Computed values

r2SCAN+SOC gives Ti2V4MoWGe4 (space group Cm) a calculated band gap of 0.0 eV.

GAM predicts that Co9ZnGa2 (space group #123) (at 8 GPa) has a calculated band gap of 0.0 eV.

rev-vdW-DF2 predicts that PtN2O2 (space group R-3m) (+2.4% uniaxial strain along [1-100], other dimensions held) has a calculated band gap of 1.3 eV.

PBEsol gives Nb2VN3 (space group #8) (+2.4% uniaxial strain along [100], other dimensions held) a calculated band gap of 0.0 eV.

AK13 gives CsKInBi (space group R3m) (at 1 GPa) a calculated band gap of 1.0 eV.

PBEsol gives Sr2Pt4SnGeSi2 (space group #115) (at 4 GPa) a calculated band gap of 0.0 eV.

PBEsol gives Sr4In2Zn6Sn3Ge5 (space group #42) (+1.5% biaxial strain in the (001) plane) a calculated band gap of 0.0 eV.

WC gives Ti3SbO2 (space group #164) (at 12 GPa) a calculated band gap of 0.0 eV.